DFT results

r2SCAN+rVV10 run on Ga₂Te in I4₁/amd, No. 141 finished: formation energy = -0.23 eV per atom
r²SCAN run on Ca₅VP₄ in Pmc2₁, No. 26 finished: formation energy = -1.22 eV per atom
r2SCAN+rVV10 run on FeCoRhSbAs₄ in P1, No. 1 finished: formation energy = -0.30 eV per atom
r²SCAN run on Laves phase Ti₂Ni₃Si finished: volume = 12.4 Å³ per atom
r²SCAN run on Cu₄FeS₄ in I-42m, No. 121 finished: mean voltage with Li down to 0.05 V = 1.49 V, capacity for Li down to 0.05 V = 612 mAh/g, change of volume with Li down to 0.05 V = 84 %
r2SCAN+U run on Ba2TiF6 in P21 finished: net magnetic moment = 0.00 μB per atom
r2SCAN+U+rVV10 run on Zn₂MnSnO₆ in P1, No. 1 finished: largest atomic moment = 2.64 μB, magnetisation = 0.00 T, lead of parallel spins over the best other order = -3 meV per magnetic atom
r²SCAN run on NaAl(CO₃)₂ (0001) surface in R-3, No. 148 finished: ionization potential = 4.98 eV
r2SCAN+U run on LaCoInO₅ in C2/c, No. 15 finished: net magnetic moment = 0.00 μB per atom
r²SCAN run on Ti₂Mn₃Al (10-12) surface in P6₃/mmc, No. 194 finished: surface energy = 2.10 J/m²
PBEsol run on Lu₃Fe₂Si₃ in Cmcm, No. 63 finished: bulk modulus = 124 GPa
r²SCAN run on Zn₄SiN₄ in Pc, No. 7 finished: computed least direct gap = 0.52 eV